{"formula": "wurtzite beryllium telluride", "xc": "HSE06", "enthalpy of formation [eV per atom]": -0.49}
{"formula": "ErSi", "sg": "Cmcm", "xc": "optB86b-vdW", "remark": "4f moments left out", "net spin moment [μB/atom]": 0.00}